At the PBEsol level, IrNi2InB in P4/mmm shows a bulk modulus B0 of 210 GPa. According to PET-OMat-S (machine-learned potential), ordered Hg0.4Zn0.6S0.4Se0.6 in R3m has a bulk modulus B0 of 53 GPa.